Computed values

At the r2SCAN level, an O atom (bonded to 2 In and 2 Zn; 2.85 Å from the defect) at interstitial H (charge -1; as a hydroxyl; nearest metals Zn at 2.6 Å, In at 2.7 Å, In at 2.8 Å, Zn at 2.9 Å and In at 3.1 Å) in In-Zn-O in the amorphous phase (In:Zn at. ratio 2:1) (remark: not checked against measurements; a learned potential made the glass; it may ionize in a larger cell; metals trap two of the electrons, and in HSE06 such forms are almost never as stable as charge +1; without the cell's charged background, about 0.2 eV higher per unit of positive charge; with the core hole its sign may differ) shows an O 1s XPS binding energy shift (initial-state approximation) referenced to the mean of all O sites in the defect-free film of -0.09 eV and an initial-state O 1s core-level binding energy shift relative to the same atom in the defect-free structure of -0.17 eV.
At the transition-state theory on ωB97M-V//r2SCAN+rVV10 level, the reaction O-H* + AlEt3 → O-AlEt2* + C2H6 (AlEt3 = triethylaluminium) on methylated amorphous SiO2 (a model of SiOCH), with 2.8 Si-CH3 and 1.4 OH per nm² (1.45 nm² cell, gas at 10 Pa) (remark: r2SCAN+rVV10 missed its lab check on sticking probabilities; one patch of a glass that a learned potential made; the slab may have a lower form) shows an Arrhenius activation energy at 250 °C, relative to the adsorbed state of 0.36 eV, a log10 of the first-order rate constant for reaction of the adsorbed species, in s⁻¹, at 250 °C of 9.7, a common logarithm of the rate coefficient for the reverse process (per second) at 250 °C of -5.6 and a log10 of the reaction probability at 250 °C of -0.2.
At the r2SCAN level, H in an interstitial position in fluorite calcium fluoride (charge state +1) shows a mean QTAIM charge q(F) of 2 atoms 1.1 Å from the centre of the defect of -0.81 e, a mean QTAIM charge q(Ca) of 2 atoms 2.3 Å from the centre of the defect of 1.67 e, a mean QTAIM charge q(F) of 8 atoms 3.0 Å from the centre of the defect of -0.85 e, a mean QTAIM charge q(Ca) of 3 atoms 3.4 Å from the centre of the defect of 1.69 e and a mean QTAIM charge q(F) of 4 atoms 4.2 Å from the centre of the defect of -0.84 e.
According to rev-vdW-DF2 on r2SCAN+rVV10 geometries, the reaction B-O + HF → B-F + H-O of one molecule with one B-O bond in borosilicate glass with an atomic ratio B:Si = 4:15 (modeled as Si30B8O72) (at a representative 1.36 Å B–O bond, attacked B coordinated by 3 O, leaving O by 1 B and 1 Si, B–O–Si angle 125°) (remark: the same calculation in r2SCAN+rVV10 missed its lab check on reaction energies; the glass is a bond-switching model; the attacked bond doesn't fully break) has an energy of the product minus that of the free molecule plus the empty glass of -0.37 eV.